Computed values

* Ti3MoAl2 (space group P-3m1), (10-10) facet, 11.6 Å thin film: r²SCAN+rVV10+SOC N(E) within ~0.2 eV of EF 0.648 states/eV per atom